Calculated properties

Task: estimate the r2SCAN result for Fe4Ni4Rh5 (I4/m).
Answer: ρλ product along the least favorable axis 18.7 ×10⁻¹⁶ Ω m² and spin polarisation of the current 54 %

Task: estimate the r2SCAN result for tetragonal CaTi2Ir2 (I4/mmm, tetragonal).
Answer: ρλ product along the least favorable axis 17.4 ×10⁻¹⁶ Ω m²

Q: What does r2SCAN give for tetragonal TaAl4 (I4/m, tetragonal)?
A: The ρλ product along the least favorable axis is 20.7 ×10⁻¹⁶ Ω m².

Q: What does r2SCAN give for orthorhombic Sc2PtAu (Pmc21, orthorhombic)?
A: The ρλ product along the least favorable axis is 23.9 ×10⁻¹⁶ Ω m².

Q: What does r2SCAN+rVV10 give for monoclinic CaBi3S6 (P21/m, monoclinic)?
A: The ρλ product along the least favorable axis is 275 ×10⁻¹⁶ Ω m².

Q: What does r2SCAN give for trigonal SrAlIrO6 (P312, trigonal)?
A: The ρλ product along the least favorable axis is 296 ×10⁻¹⁶ Ω m².

Task: estimate the r2SCAN result for tetragonal Ca2Ni3RuGe4 (P-4m2, tetragonal).
Answer: ρλ product along the least favorable axis 27.9 ×10⁻¹⁶ Ω m²

Q: What does r2SCAN give for D019 Mn3Ga?
A: The ρλ product along the least favorable axis is 19.9 ×10⁻¹⁶ Ω m² and the spin polarisation of the current is 22 %.